We ran PBE0@PBE on the thortveitite-type indium disilicate(110) surface (15.6 Å thick layer) and found that its ionization potential (IP) is 9.1 eV.
When a sheet of ZrSn3S8 (space group P2/m) (2 layers) is calculated with r2SCAN+rVV10, the ionization potential (IP) is 7.0 eV.
We ran r2SCAN+D3(BJ) on a free-standing 2D crystal of GeSSe (space group P3m1, no. 156) (2-layer stack) (remark: doubtful) and found that its ionization potential (IP) is 6.3 eV.
We ran HSE06@PBE on the (10-10) surface of PbZnSSe (space group P63mc) (10.2 Å film) and found that its ionization potential (IP) is 5.7 eV.